CaY2Zn2 (P4/mbm), (101) surface, 11.8 Å film by PBEsol -> work function 3.09 eV
intermetallic MgIr4, (110)-oriented film, roughly 13 Å in thickness, corresponding to a {210} face of the cubic parent by MS-PBEl -> DOS near EF (about ±0.2 eV) 0.806 states/eV per atom
intermetallic V6MnCo (P4/mmm), Ga_{Co}, substitution level 1/4 by MACE-MPA-0 (machine-learned potential) -> substitution energy E_sub 0.16 eV
NbCs2Cl4I2(100) surface (I4/mmm), thickness t = 7.7 Å by HSE06 -> calculated VBM–CBM gap 0.00 eV
titanium molybdenum carbide TiMoC (R3m), N_{C} (site 2 of 2), substitution level 1/8 by HSE06 -> substitution energy E_sub -1.11 eV
ordered Hf0.5Ti0.5W7 (Cmmm), neutral V_{W} (site 4 of 6), 32-atom host supercell by r2SCAN -> DOS near EF (about ±0.4 eV) 0.556 states/eV per atom
Pd3PtCd2 (P4/mmm) by r2SCAN -> DOS near EF (about ±0.4 eV) 0.700 states/eV per atom, isotropic shear modulus μ (Hill approximation) 49.00 GPa, Young's modulus (Voigt–Reuss–Hill average) 132.9 GPa, stiffness matrix element C11 204.9 GPa, stiffness matrix element C12 105.4 GPa, stiffness matrix element C13 144.8 GPa
half-Heusler IrHfSb, Nb_{Hf}, substitution level 1/16 by BEEF-vdW (remark: doubtful: it includes the strain energy of another functional's geometry) -> substitution energy E_sub 1.98 eV
niobium molybdenum cobalt silicide Nb3MoCo4Si4 (Pm) by PBEsol -> DOS near EF (about ±0.4 eV) 0.586 states/eV per atom, NbCoSi–MoCoSi mixing energy (Pnma endmembers as reference) -1.483 meV/atom
intermetallic AuAg2(100) surface (Immm), thickness t = 10.0 Å by r2SCAN+SOC (remark: doubtful: it includes the strain energy of another functional's geometry) -> surface energy γ 1.10 J/m²
Mg2CdZnTe4 (R3m), (11-20) surface, 11.2 Å film by HISS -> VBM depth below vacuum 6.26 eV
ordered Cd0.75Zn0.25S (Pm), neutral V_{Cd} (site 2 of 6), 32-atom host supercell by r2SCAN (remark: doubtful: the moment doesn't fit the electron count, so bands are partly filled on this k-mesh) -> total spin moment ms of the cell 1.515 Bohr magnetons, maximum site-projected spin moment 0.260 Bohr magnetons
ordered Zr0.625Ti0.375N (Cmm2), Ta_{Zr} (site 1 of 4), substitution level 1/10 by r2SCAN -> substitution energy E_sub 1.46 eV
Mg2AgInS4 (I-42m), Bi substituting for Mg, 1 in 10 by LDA (remark: doubtful) -> total spin moment ms of the cell 0.247 Bohr magnetons, maximum site-projected spin moment 0.106 Bohr magnetons
yttrium iron germanide Y3Fe2Ge7 (P2/m), neutral Fe_{i}, 24-atom host supercell by PBEsol -> DOS near EF (about ±0.4 eV) 0.600 states/eV per atom, spin polarization near the Fermi level -1.87 %, total spin moment ms of the cell 2.812 Bohr magnetons, maximum site-projected spin moment 1.165 Bohr magnetons
GaAl2N2P (P3m1), (11-20) surface, 6.7 Å film by r2SCAN+D3(BJ) -> calculated lowest direct band-gap energy E_dir 1.392 eV